Computed values

When Sc in place of Al paired with a vacancy of N at the 180° domain wall on (21-30) in wurtzite AlN (an IDB* with a kink every 2½ cells, whose step moves those kinks, charge +1, defect at (0.333, 0.667, 0) and (-0.333, 0.333, 0) of the non-polar parent's cell, one defect per 123 Å² of wall) is calculated with HSE06 on r²SCAN+rVV10 geometries (remark: not checked against measurements; uncorrected for its images' field, which can attract the wall), the highest overall climb for the wall to pass the defect (easier direction) is 1.872 eV and the highest overall climb for the wall to pass the defect (harder direction) is 1.922 eV.
We ran r²SCAN on r²SCAN+rVV10 geometries on a vacancy of O at the head-to-tail 90° domain wall on (011) in polar orthorhombic (Pca21) Hf0.5Zr0.5O2 (a twin that exchanges b and c, by the operation (a,c,b), cations ordered in planes that alternate along a, charge 0, defect at (0.25, 0.75, 0.75) of the non-polar parent's cell, 3-fold O site, one defect per 75 Å² of wall, wall moving with oxygen staying in its cation tetrahedron) (remark: not checked against measurements; the wall slides freely from some places) and found that its highest overall climb for the wall to pass the defect (easier direction) is 0.304 eV and its highest overall climb for the wall to pass the defect (harder direction) is 0.304 eV.